First-principles data

Tb5Te6 [C2/m]; r2SCAN+rVV10 (remark: 4f moments left out); magnetic moment per atom: 0.00 μB/atom
C4 O4 Pb1 [I4/mcm, #140]; r2SCAN+rVV10; magnetic moment per atom: 0.00 μB/atom